{"formula": "TaRuRhCo", "sg": "Pmmm, orthorhombic", "xc": "rSCAN", "remark": "doubtful: it includes the strain energy of another functional's geometry", "formation energy [eV per atom]": -0.28}
{"formula": "TiMoSe4", "sg": "P-6m2, hexagonal", "xc": "DFT (LDA)", "remark": "doubtful: it includes the strain energy of another functional's geometry", "formation energy [eV per atom]": -0.85}
{"formula": "ordered In0.5Ga0.5Sb", "sg": "P3m1, trigonal", "case": "1/1 SL", "xc": "DFT (PBEsol)", "formation energy [eV per atom]": -0.07}
{"formula": "Ga2AlAs2Sb", "sg": "Imm2, orthorhombic", "xc": "PET-OMat-S (machine-learned potential)", "formation energy [eV per atom]": -0.27}
{"formula": "cubic CsGeBr3", "xc": "DFT (PBEsol)", "formation energy [eV per atom]": -1.26}
{"formula": "MnCoPdNi", "sg": "Pmmm, orthorhombic", "xc": "DFT (PBEsol)", "formation energy [eV per atom]": 0.01}
{"formula": "Ta2ZrNbSi3Ge", "sg": "Pm, monoclinic", "case": "2/2 SL", "xc": "DFT (LDA)", "remark": "doubtful: it includes the strain energy of another functional's geometry", "formation energy [eV per atom]": -0.38}
{"formula": "SiGeS4", "sg": "Pbcm", "case": "2 + 2 superlattice", "xc": "r2SCAN+rVV10", "remark": "doubtful: it includes the strain energy of another functional's geometry", "formation energy [eV per atom]": -0.61}